First-principles data

formula & symmetry & case & functional & conduction-band effective mass [m_0] \\
\hline
rhombohedral GeSi$_{2}$N$_{4}$ & R3m & -1.2% strain applied along the [1$\bar{1}$00] axis & GFN1-xTB (tight binding) & 0.74 \\